Simulation summary

a-Sc–O (40 at.% Sc and 60 at.% O), substitutional N impurity at the O site, site-averaged by HSE (remark: this method missed its lab check; a learned potential made the glass) -> vertical level position in the gap measured from E_V, charge change 0 to +1 0.16 eV, vertical trap depth below the conduction band edge for q = 0 → +1 5.32 eV, vertical level position in the gap measured from E_V, charge change 0 to -1 3.21 eV, vertical trap depth below the conduction band edge for q = 0 → -1 2.28 eV, vertical level position in the gap measured from E_V, charge change -1 to 0 0.75 eV, vertical trap depth below the conduction band edge for q = -1 → 0 4.74 eV
a-Zn0.58Ga0.24Mg0.18O1.12 by r²SCAN+rVV10 (remark: a learned potential made the glass; this method failed its lab check; its conductivities tend to be low) -> AF thermal conductivity at 100 K 0.465 W/(m·K), AF thermal conductivity at 150 K 0.607 W/(m·K), AF thermal conductivity at 200 K 0.701 W/(m·K), AF thermal conductivity at 250 K 0.765 W/(m·K), AF thermal conductivity at 400 K 0.864 W/(m·K), AF thermal conductivity at 500 K 0.893 W/(m·K)